DFT results

wurtzite CoO(0001) with 5.7 bridging OH per nm² (a model of cobalt's native oxide) versus amorphous SiO2 with 4.1 OH per nm², initial uptake of MoCl5 with no inhibitor, precursor at 10 Pa
functional: transition-state theory on rev-vdW-DF2//r2SCAN+rVV10 (no better than guessing on published processes)
remark: this method missed its lab check on sticking probabilities; first steps on ideal surfaces, not a film's selectivity; one patch of a glass that a learned potential made; the slab has a lower form; this approach missed its lab check on selectivity; this method nearly closes the oxide's gap; uptake on SiO2 may be too low; uptake on oxidised Co may be too high
log10 of the uptake rate on oxidised Co over that on SiO2 (250 °C): 2.0
log10 of the uptake rate on oxidised Co over that on SiO2 (400 °C): 2.5
log10 of the uptake rate on oxidised Co over that on SiO2 (550 °C): 2.8